{"compound": "dissociation of adsorbed CH3CH2I into CH3CHI* and H* on Ru(0001) bearing 1.3 hexafluoroacetylacetonate per nm²", "system": "1.59 nm² cell, hfac: hexafluoroacetylacetonate", "method": "r2SCAN+rVV10//rev-vdW-DF2", "remark": "the same calculation in rev-vdW-DF2 missed its lab check on clean surfaces' barriers; only an estimate, as no saddle converged; the clean surface's cell may differ in width; the clean surface's value is doubtful; further bonds break past the saddle", "ΔΔE_TS (covered − clean, each vs. gas phase) [eV]": 0.26}
{"compound": "the reaction chd* → cyclo[CH2CHCHCHCHCH]* + H* on Mo(110) precovered with 5.3 I per nm²", "system": "1.12 nm² cell, chd: 1,3-cyclohexadiene", "method": "RPBE//rev-vdW-DF2", "remark": "the layer rearranges into a higher form than its reference, and a lower one may exist", "ΔΔE_TS (covered − clean, each vs. gas phase) [eV]": 2.80}
{"compound": "the reaction HCOOH* → COOH* + H* on Ir(111) precovered with 7.8 Cl per nm²", "system": "1.03 nm² cell", "method": "rev-vdW-DF2", "remark": "this method missed its lab check on clean surfaces' barriers; the layer rearranges into a higher form than its reference, and a lower one may exist; the search may have missed a lower arrangement of the layer; it binds differently on the clean surface", "ΔΔE_TS (covered − clean, each vs. gas phase) [eV]": 0.42}
{"compound": "reaction Rh(EtCp)(cod)* → Rh(cod)* + (EtCp)* on Rh(111) precovered with 5.7 NH per nm²", "system": "1.57 nm² cell, cod: 1,5-cyclooctadiene", "method": "RPBE//rev-vdW-DF2", "remark": "the clean surface's value is doubtful; the saddle is mainly another motion than the bond's breaking; it binds differently on the clean surface", "ΔΔE_TS (covered − clean, each vs. gas phase) [eV]": 1.45}